Computed values

With r2SCAN, we obtain for Sn₄CuNi₃La₂ (P4̄m2) a lanthanum 5d occupation number per atom of 2.2, an E_F-referenced center of mass of the occupied La 5d partial DOS of -2.35 eV, a lanthanum 4f occupation number per atom of 0.2, an E_F-referenced center of mass of the occupied La 4f partial DOS of -1.58 eV, a nickel 3d occupation number per atom of 8.9 and an E_F-referenced center of mass of the occupied Ni 3d partial DOS of -1.73 eV. Calculations on RhPd₂Te₂ (Ibam) with r2SCAN yield a tellurium 5p occupation number per atom of 4.0 and an E_F-referenced center of mass of the occupied Te 5p partial DOS of -4.55 eV. With r2SCAN, we obtain for In₂Zn₂Ti₃ (Cmmm) a titanium 3d occupation number per atom of 3.0, an E_F-referenced center of mass of the occupied Ti 3d partial DOS of -1.48 eV, a zinc 3d occupation number per atom of 9.9, an E_F-referenced center of mass of the occupied Zn 3d partial DOS of -7.44 eV, an indium 5s occupation number per atom of 1.1 and an E_F-referenced center of mass of the occupied In 5s partial DOS of -6.43 eV. Calculations on C₂₂H₃₆MnN₆O₁₂ (P1̄) with r2SCAN+rVV10 yield a carbon 2p occupation number per atom of 2.5, a C 2p-band center vs. VBM (occupied states) of -6.51 eV, an oxygen 2p occupation number per atom of 4.7 and an O 2p-band center vs. VBM (occupied states) of -5.12 eV. With r2SCAN, we obtain for AlIn₃Zn₄Ba₂ (P4̄m2) a barium 5p occupation number per atom of 6.0, an E_F-referenced center of mass of the occupied Ba 5p partial DOS of -13.51 eV, a zinc 3d occupation number per atom of 10, an E_F-referenced center of mass of the occupied Zn 3d partial DOS of -7.32 eV, an indium 5s occupation number per atom of 1.6 and an E_F-referenced center of mass of the occupied In 5s partial DOS of -5.44 eV. With r2SCAN, we obtain for IrZrBa₂O₆ (Fm3̄m) an oxygen 2p occupation number per atom of 5.0 and an E_F-referenced center of mass of the occupied O 2p partial DOS of -3.81 eV. Calculations on Sc2AuGa (P4/mmm) with r2SCAN yield a scandium 3d occupation number per atom of 1.8, an E_F-referenced center of mass of the occupied Sc 3d partial DOS of -2.31 eV, a gold 5d occupation number per atom of 9.6, an E_F-referenced center of mass of the occupied Au 5d partial DOS of -5.29 eV, a gallium 4s occupation number per atom of 1.3 and an E_F-referenced center of mass of the occupied Ga 4s partial DOS of -6.63 eV. Calculations on ZrRhBa₂O₆ (Fm3̄m) with r2SCAN yield an oxygen 2p occupation number per atom of 5.1 and an E_F-referenced center of mass of the occupied O 2p partial DOS of -3.06 eV.